* tetragonal Fe4RhSi [P4/mmm, #123]: r²SCAN shear modulus G 104 GPa, modulus of elasticity 267 GPa
* tetragonal NaZn2GaTe4 [I-4, #82]: r²SCAN shear modulus G 13 GPa, modulus of elasticity 36 GPa
* SrZrO3 [Pnma]: r2SCAN+rVV10 shear modulus G 90 GPa, modulus of elasticity 229 GPa [observed: Young's modulus 169.5 GPa (perovskite, ceramic, pressureless sintered, nanoindentation)]
* rammelsbergite (NiAs2) [Pnnm, #58]: r²SCAN shear modulus G 68 GPa, modulus of elasticity 172 GPa